- Co6MgP4 (P-6m2, #187), cobalt–magnesium anti-site defect pair, charge: 0: r²SCAN antisite pair formation energy (nearby sites) 2.59 eV
- Al3CZr5 (P6_3/mcm, #193), aluminum–zirconium anti-site defect pair, charge: 0: r²SCAN antisite pair formation energy (nearby sites) 1.53 eV
- Cu2HgSnTe4 (I-42m, #121), copper–mercury anti-site defect pair, charge: 0: r²SCAN+rVV10 antisite pair formation energy (nearby sites) 0.17 eV
- PrCuSi (P63/mmc), Cu and Si on each other's sites, charge: 0: r²SCAN antisite pair formation energy (nearby sites) 0.76 eV
- C2HfNb2 (Immm, #71), hafnium–niobium anti-site defect pair, charge: 0: r²SCAN antisite pair formation energy (nearby sites) 0.48 eV
- CrP (Pnma), Cr and P on each other's sites, charge: 0: r²SCAN antisite pair formation energy (nearby sites) 4.59 eV
- CeMg2Si2-type As2BaPd2, arsenic–palladium anti-site defect pair, charge: 0: r²SCAN antisite pair formation energy (nearby sites) 1.32 eV
- Li5Tl2 (R-3m, #166), lithium–thallium anti-site defect pair, charge: 0: r²SCAN antisite pair formation energy (nearby sites) 0.51 eV
- Ag5BaIn (Pnma, #62), silver–indium anti-site defect pair, charge: 0: r²SCAN antisite pair formation energy (nearby sites) 0.26 eV
- F6O6Sb4Zn3 (I-43m, #217), antimony–zinc anti-site defect pair, charge: 0: r²SCAN antisite pair formation energy (nearby sites) 2.24 eV
- zinkosite (O4SZn), oxygen–sulfur anti-site defect pair, charge: 0: r²SCAN antisite pair formation energy (nearby sites) 9.65 eV
- wolframite-type InO4V, indium–vanadium anti-site defect pair, charge: 0: r²SCAN antisite pair formation energy (nearby sites) 1.39 eV